GGA-PBEsol gives ordered LiBaP0.5As0.5 (P-6m2, No. 187) a ΘD (elastic) of 295.6 K. GGA-PBEsol gives the Mn-Fe-Co compound MnFe2Co3 (P2/m, No. 10) a ΘD (elastic) of 624.4 K.